First-principles data

We ran RPBE//rev-vdW-DF2 on the bond-breaking step RuO$_2$* → RuO* + O* on iodine-precovered ruthenium (0001), 5.9 I nm⁻² (in-plane cell area 1.02 nm²) (remark: the barrier may be too high, as the path starts above the reactants' lowest state; any barrier to entering the layer is left out) and found that its E$_a$,app (from the gas-phase reactant) is -1.93 eV. We ran r2SCAN+rVV10//rev-vdW-DF2 on the reaction MoH2Cp2* → MoH2(cyclo[CCHCHCHCH])(Cp)* + H* on Mo(110) precovered with 1.1 (Cp) per nm² (in-plane cell area 1.75 nm²) (remark: the same calculation in rev-vdW-DF2 missed its lab check on clean surfaces' barriers) and found that its E$_a$,app (from the gas-phase reactant) is -3.73 eV. When the reaction Rh(MeCp)(chd)* → Rh(chd)* + (MeCp)* on Rh(111) (chd: 1,3-cyclohexadiene) is calculated with RPBE//rev-vdW-DF2 (remark: the path may rise further; only an estimate, as no saddle converged), the E$_a$,app (from the gas-phase reactant) is 0.94 eV.